{"formula": "triclinic B2 O3 S3 Sn1 Zr1", "sg": "P1, no. 1", "xc": "PBEsol", "volume per atom [Å³/atom]": 17}
{"formula": "InGaSTe", "sg": "Pm", "xc": "PBEsol", "remark": "doubtful", "low-frequency dielectric constant": 22}
{"formula": "W2IrPt", "sg": "P4/mmm", "xc": "r2SCAN", "volume per atom [Å³/atom]": 15}
{"formula": "orthorhombic Ca1 N3 Ti2", "sg": "Immm, no. 71", "xc": "HSE06", "Debye characteristic temperature from elastic data [K]": 736.0}
{"formula": "orthorhombic C1 N2 Nb2 W1", "sg": "Amm2, no. 38", "xc": "r2SCAN", "unit cell dimension a [Å]": 2.865, "unit-cell edge length b [Å]": 2.955, "cell parameter along the c axis [Å]": 15.29, "density ρ [g/cc]": 10.51, "mean NN distance [Å]": 2.198, "shortest C nearest-neighbour distance [Å]": 2.220}
{"formula": "tetragonal As1 Li1 Sr1", "sg": "P4/nmm, no. 129", "xc": "PBEsol", "computed band gap [eV]": 0.7}
{"formula": "rhombohedral barium carbodiimide (BaCN2)", "sg": "R-3m, no. 166", "case": "+0.5% biaxial strain in the (0001) plane", "xc": "HSE06", "unit cell dimension a [Å]": 4.319, "cell parameter along the c axis [Å]": 15.26, "density ρ [g/cc]": 3.584, "mean NN distance [Å]": 1.627, "shortest C nearest-neighbour distance [Å]": 1.230, "longest center-to-vertex distance in the C coordination polyhedron [Å]": 1.230, "lab value": "unstrained BaCN2 (orthorhombic, Pn21a or Pnma): density 3.11 g/cm³ (single crystal, X-ray density, X-ray diffraction)"}
{"formula": "orthorhombic Be1 S2 Se2 Zn3", "sg": "Amm2, no. 38", "xc": "r2SCAN", "me* [m0]": 0.22}